Computed values

- decomposition of surface-bound Mo(CH2CHCHCH2)3 to surface-bound Mo(CH2CHCHCH2)2(CH2CHCHCH) and hydrogen adatom on Mo(110): RPBE//rev-vdW-DF2 (remark: this method puts whole depositions too far uphill) reaction energy (each species adsorbed separately) -1.14 eV
- O-assisted conversion of the EtCp ligand on Ru(10-15) (EtCp* + O* → cyclo[C(CH2CH3)CCHCHCH]* + OH*): r2SCAN+rVV10//rev-vdW-DF2 (remark: not checked against measurements) reaction energy (each species adsorbed separately) 0.02 eV